First-principles data

* gas-phase reaction P(NHtBu)3 → P(NHtBu)2 + NHtBu: ωB97M-V//PBE0-D3(BJ) (remark: not checked against measurements) bond dissociation enthalpy at 298 K 319.5 kJ/mol, Gibbs energy of reaction at 298 K and 1 bar 252 kJ/mol, Gibbs energy of reaction at 500 K and 1 bar 204 kJ/mol, Gibbs energy of reaction at 700 K and 1 bar 157 kJ/mol
* gaseous HfCl3(StBu), name: (tert-butanethiolato)trichlorohafnium: binary-encounter-Bethe (BEB) theory on Hartree-Fock orbitals with an ωB97M-V threshold (remark: not checked against measurements; Hartree-Fock's electronic state may differ from DFT's) total electron-impact ionization cross section at 10 eV 0.128 Å², total electron-impact ionization cross section at 12 eV 0.617 Å², total electron-impact ionization cross section at 15 eV 2.86 Å², total electron-impact ionization cross section at 20 eV 9.03 Å², total electron-impact ionization cross section at 30 eV 17.5 Å², total electron-impact ionization cross section at 50 eV 24.4 Å²
* clean Ru(0001), reaction Ru(EtCp)(dmpd) → C14H19Ru* + H* (by C-H scission; Ru(EtCp)(dmpd) = (2,4-dimethylpentadienyl)(ethylcyclopentadienyl)ruthenium) at a full inhibitor layer of pyridine (bound by pyridine → pyridine*; 2.5 per nm²), less one molecule per cell,, 1.57 nm² periodic slab, gas held at 10 Pa: transition-state theory on r²SCAN+rVV10 (remark: not checked against measurements; an unconfirmed saddle; assumes that the H is carried off; with estimated vibrations) log10 of the net rate per site in s⁻¹, ignoring competing reactions (150 °C) 4.2, log10 of the net rate per site in s⁻¹, ignoring competing reactions (250 °C) 4.1, log10 of the net rate per site in s⁻¹, ignoring competing reactions (350 °C) 4.1
* bare W(110), Mo(CO)6 adsorbed on a full inhibitor layer of benzotriazole (bound by benzotriazole → C6H5N3*; 2.0 per nm²), less one molecule per cell,, 1.48 nm² cell, gas at 10 Pa: transition-state theory on optB88-vdW//r²SCAN+rVV10 (remark: not checked against measurements; with estimated vibrations) log10 of the equilibrium fractional coverage by the intact molecule, ignoring reactions (250 °C) -9.7
* dissociative electron attachment to gas-phase InFI yielding F⁻ and InI: ωB97M-V//ωB97X-D3(BJ) (remark: not checked against measurements) thermochemical threshold energy at 0 K -0.44 eV
* HfO2 (space group P42/nmc), P dopant on an O site: r2SCAN meta-GGA (remark: this charge state isn't settled) Bader charge of the P atom (defect charge +7) 3.81 e, Bader charge of the P atom (defect charge -1) -1.45 e
* sulfur on Si sites in the tetragonal MoSi2(110) / N-terminated TiN(111) coincidence interface, solute coverage 1 atom per 0.71 nm², 4:9 coincidence cell, 0.1° rotation, TiN strained 0.9% and 0.6%: DFT (PBEsol) (remark: not checked against measurements; an idealized interface, with no sites tried inside the TiN) segregation energy from a substitutional site in bulk MoSi2 (negative if bound) (most stable site) -1.53 eV
* α-quartz SiO2 (space group P3221), Nb on Si's site, charge 0, spin 1/2, about C2 symmetry, nucleus: Si with 4 O at 1.60 to 1.62 Å, 3.22 Å from the atom with the most spin, mean of 2 alike: DD-PBE0 on HSE06 geometries (remark: the isotropic part lacks core polarization) isotropic ²⁹Si hyperfine coupling a -15.7 MHz, axial ²⁹Si hyperfine coupling b (A∥ = a + 2b) -1.17 MHz
* scission by aqueous HF2⁻ of the Ge–N bond in a Ge(OH)3-NHGe(OH)3 cluster modeling the oxidized surface of germanium nitride, associative pathway, 3 additional explicit waters, etchant concentration 1 mol/L: B3LYP-D4/C-PCM (remark: this method missed its lab check) Gibbs energy rise at 25 °C (between the two points that set ωB97M-V's barrier) 33.2 kJ/mol
* amorphous form of InGaZnO4, Ga atom (bonded to 4 O; 3.81 Å from the defect) at an O vacancy (charge +2; the missing O was bonded to 2 In and 1 Ga; nearest metals In at 2.3 Å, In at 2.5 Å, Ga at 3.0 Å, In at 3.2 Å and Ga at 3.4 Å): LAK on r²SCAN geometries (remark: such values missed their lab check; a learned potential made the glass) quadrupole coupling C_Q of ⁷¹Ga -6.7 MHz
* Cu (space group Fm-3m), B step (close-packed, with a triangular microfacet) on the (111) surface, unreconstructed, one layer high, from the vicinal (331) surface with terraces 5.1 Å wide, for the Cu atom with 11 neighbours within 3.03 Å: DFT (PBEsol) outward displacement from the bulk site (normal to the vicinal surface) 0.01 Å, mean change in its bond lengths from the bulk -0.4 %, centre of its occupied d states (relative to the Fermi level) -2.83 eV
* amorphous In-Ga-Zn oxide (In:Ga:Zn = 4:2:3), Ga atom (bonded to 4 O; 3.72 Å from the defect) at interstitial H (charge +1; as a hydroxyl; nearest metals Zn at 2.3 Å, Zn at 2.4 Å, In at 2.7 Å, In at 2.8 Å and Ga at 2.9 Å): LAK on r²SCAN geometries (remark: such values missed their lab check; a learned potential made the glass; the structure isn't a minimum in HSE06; includes a lasting rearrangement of the glass) quadrupole coupling C_Q of ⁷¹Ga -9.6 MHz
* dissociative electron attachment to gas-phase (CF3)2CO yielding F⁻ and CF3C(O)CF2, parent molecule: hexafluoroacetone: ωB97M-V//ωB97X-D3(BJ) (remark: not checked against measurements) thermochemical threshold energy at 0 K 1.38 eV
* the aqueous reaction SiF2(OH)(CH3) + HF → CH4 + SiF3(OH), undissociated molecules at 1 mol/L in pure water, no explicit solvent: LC-ωPBE-D3(BJ)/SMD//B3LYP-D4 (remark: checked against only a few measurements; the continuum hydrates HF too weakly) Gibbs energy of reaction at 25 °C -101.0 kJ/mol
* CuCl2 (001), reaction Cu* + 2 Cl* + DME(g) → Cu vacancy + CuCl2(DME)(g) (DME = 1,2-dimethoxyethane) at a top Cu atom (originally bonded to 4 Cl), 1.67 nm² supercell: HSE06-D3(BJ)//r²SCAN+rVV10 (remark: not checked against measurements; a lower magnetic state may exist; its electronic state is in doubt) overall reaction energy per atom removed 2.57 eV
* wurtzite-type GaN with magnesium substituted on 4.17% and niobium on 2.08% of the cation sites, stress-free, one Ga45Mg2NbN48 SQS, most favourable unconstrained ferroelectric reversal path identified in a cell of 48 f.u.: r2SCAN meta-GGA (remark: not checked against measurements) switching barrier 109.7 meV per formula unit
* Mo(110), with half a layer of O in threefold hollows (2×1), C atom (in C2H5O; bonded to 2 H, O and C) of reacted Si(OEt)4 (split into C6H15O3Si (on Mo and O) and C2H5O (on Mo)), coverage 0.89 per nm²: RPBE ΔSCF on r²SCAN+rVV10 geometries (remark: its lab check passed, but had no case like this; other products may be lower) core-level C 1s binding energy (from the Fermi level, calibrated to one measured line) 286.11 eV
* Al on N's site in free-standing monolayer h-BN: dielectric-dependent range-separated hybrid r²SCAN (remark: the same atoms are lower as another defect; the conduction band edge is a weakly bound state; such values missed their lab check) transition level below conduction band (+1/0) 4.98 eV, transition level below conduction band (0/-1) 2.17 eV
* Si(GeH3)2(OH)-H + HF2⁻ (aqueous Si-H cleavage, SiGe cluster model), associative pathway, 3 additional explicit waters, etchant concentration 1 mol/L: B3LYP-D4/C-PCM (remark: this method missed its lab check) Gibbs energy rise at 25 °C (between the two points that set ωB97M-V's barrier) 82.8 kJ/mol
* Sn in place of one Si atom 3.1 Å below the Si-terminated C54-TiSi2(111) surface, axes a < b < c: rev-vdW-DF2 (remark: this method missed its lab check on pure metals; the clean surface is partly reconstructed) substitution energy (Sn taken from solid α-Sn, Si returned to solid Si) 1.21 eV, segregation energy (from the like site 4.4 Å deep, negative if this site is favored) -0.09 eV
* gas-phase reaction TeCl(NMe2) → TeCl + NMe2: a collision-limit estimate on ωB97M-V//PBE0-D3(BJ) (remark: not checked against measurements; spin-orbit coupling is treated only roughly) log10 of an upper bound on the high-pressure rate constant in s⁻¹ (200 °C) -2.2, log10 of an upper bound on the high-pressure rate constant in s⁻¹ (300 °C) 1.4, log10 of an upper bound on the high-pressure rate constant in s⁻¹ (400 °C) 3.9
* bare Si(100) p(2×2) surface with tilted dimers, C atom (bonded to H and 2 C, and to Si of the surface) of intact adsorbed CoCp(CO)2, θ = 0.85 nm⁻²: HSE06 ΔSCF on r²SCAN+rVV10 geometries (remark: not checked against measurements; partly dissociated, with a bond stretched by over 18%) core-level C 1s binding-energy shift (relative to C bonded to H, 2 C and Co in gaseous CoCp(CO)2) -1.44 eV
* amorphous mixed oxide of indium, gallium and zinc in the atomic proportions 1:3:2, O atom (bonded to 2 Ga and 2 Zn; 3.46 Å from the defect) at an O vacancy holding one H (charge +1; as H on metal; the missing O was bonded to 2 In and 1 Ga; nearest metals Ga at 1.8 Å, In at 2.1 Å, In at 2.2 Å, Ga at 3.1 Å and Ga at 3.2 Å): r2SCAN meta-GGA (remark: such values missed their lab check; a learned potential made the glass) quadrupole coupling C_Q of ¹⁷O -2.09 MHz, field-gradient asymmetry η 0.31
* NiAs-type RhTe, r2SCAN lattice parameters and atomic positions: LAK + Boltzmann transport with a constant mean free path (remark: not checked against measurements) transverse orbital magnetoresistance Δρ/ρ (averaged over three axes, with field times mean free path at 100 T nm) 1.5 %, transverse orbital magnetoresistance Δρ/ρ (averaged over three axes, with field times mean free path at 1000 T nm) 35 %, longitudinal orbital magnetoresistance Δρ/ρ (averaged over three axes, with field times mean free path at 100 T nm) 0.66 %, longitudinal orbital magnetoresistance Δρ/ρ (averaged over three axes, with field times mean free path at 1000 T nm) 13 %